{"compound": "Co₂PtTe₆", "space_group": "P-31m, No. 162", "system": "(11-20)-oriented surface, slab thickness = 6.7 Å", "method": "HSE", "work function φ [eV]": 5.2}
{"compound": "AgBaSb", "space_group": "I4₁md, No. 109", "system": "(100)-oriented surface, slab thickness = 9.4 Å", "method": "r²SCAN", "work function φ [eV]": 2.9}
{"compound": "Ag₄Al", "space_group": "I4/m, No. 87", "system": "(110)-oriented surface, slab thickness = 4.5 Å", "method": "r²SCAN", "work function φ [eV]": 3.9}
{"compound": "MoPd₄", "space_group": "R-3m, No. 166", "system": "(10-11)-oriented surface, slab thickness = 4.7 Å", "method": "GGA-PBEsol", "work function φ [eV]": 4.9}